When sulfur replacing carbon (6-fold site) in rhombohedral aluminum carbide (1 out of 21) is calculated with r2SCAN meta-GGA, the substitution energy is 1.6 eV.